DFT results

The (100) facet of orthorhombic Cu₂BaGe₂O₇ [Pnma] (O termination above BaGe₂, 2 O and 4 O) was studied in r²SCAN, where its local magnetic moment of the topmost Cu atoms equals 0.61 μ_B.
Within r2SCAN+rVV10, the (0001) facet of rhombohedral NaGdSe₂ (sodium gadolinium selenide) [R3̄m] (a half layer of Na termination above Se) is found to have a local magnetic moment of the topmost Gd atoms of 6.99 μ_B.
The (121) facet of tetragonal BaMn₄O₈ (barium manganese oxide) [I4/m] (3 O termination above Mn) was studied in r²SCAN, where its local magnetic moment of the topmost Mn atoms equals 3.08 μ_B.
Within r2SCAN+rVV10, the (001) facet of monoclinic C₁₂H₈Cl₂N₄Ni [P2₁/c] (N termination above C) is found to have a local magnetic moment of the topmost Ni atoms of 1.59 μ_B.
The (100) facet of perovskite VTbO₃ [Pnma] (2 O termination above Tb) was studied in r2SCAN+U (remark: 4f moments left out), where its local magnetic moment of the topmost V atoms equals 1.42 μ_B.
The (331) surface of CoF2 [Fm-3m] (ending in F over Co) was studied in r2SCAN+U, where its local magnetic moment of the topmost Co atoms equals 2.62 μ_B.
The (10-10) surface of La3CoGaS7 [P63] (ending in half a plane of Co over S, S, LaS, LaS, GaS, La, S, S, S, S, La, GaS, LaS, LaS, S, S and 2 Co) was studied in r²SCAN, where its local magnetic moment of the topmost Co atoms equals 2.17 μ_B.
Within r²SCAN, the (112) facet of orthorhombic intermetallic Mn₃Co [Immm] (Mn₃Co termination above Mn₃Co) is found to have a local magnetic moment of the topmost Mn atoms of 3.75 μ_B and a local magnetic moment of the topmost Co atoms of 1.72 μ_B.
The (110) surface of BaLa2Cr2TiO9 [Cmmm] (ending in half a plane of BaO over CrO2) was studied in r2SCAN+U, where its local magnetic moment of the topmost Cr atoms equals 2.20 μ_B.
The (101) surface of CePdGa3 [Cmcm] (ending in Ga over CePdGa) was studied in r²SCAN, where its local magnetic moment of the topmost Ce atoms equals 1.08 μ_B.
Within r2SCAN+U, the (110) surface of GeVO4 [I41md] (ending in 2 O over GeV) is found to have a local magnetic moment of the topmost V atoms of 0.75 μ_B.
The (0001) facet of trigonal Fe₅Si (iron silicide) [P3̄m1] (a half layer of Si termination above Fe) was studied in r²SCAN, where its local magnetic moment of the topmost Fe atoms equals 2.92 μ_B.
Within r²SCAN, the (100) surface of Ti3B2 [P4/mbm] (ending in Ti over B) is found to have a local magnetic moment of the topmost Ti atoms of 0.00 μ_B.
Within r²SCAN, the (121) facet of orthorhombic lithium copper vanadate (O termination above a half layer of Li and 3 O) is found to have a local magnetic moment of the topmost Cu atoms of 0.62 μ_B.
The (001) surface of Mg4W2O9 [C2/c] (ending in Mg over 3 O) was studied in r2SCAN+U, where its local magnetic moment of the topmost W atoms equals 0.38 μ_B.
The (110) facet of tetragonal ScZrMoO₆ (scandium zirconium molybdenum oxide) [P4₂nm] (O termination above 2 O) was studied in r2SCAN+U, where its local magnetic moment of the topmost Mo atoms equals 0.43 μ_B.